{"formula": "low-density a-InGaZnO4 (ρ = 5.53 g/cm³)", "case": "In atom (bonded to 5 O; 2.90 Å from the defect) at interstitial H (charge -1; as a hydroxyl; nearest metals Ga at 2.3 Å, Zn at 2.4 Å, Zn at 2.7 Å, Ga at 2.8 Å and In at 2.9 Å)", "xc": "HSE06 on r²SCAN geometries", "remark": "such values missed their lab check, which had only other elements; a learned potential made the glass; metals trap two of the electrons, and in HSE06 such forms are almost never as stable as charge +1", "¹¹⁵In NQCC (C_Q) [MHz]": -67}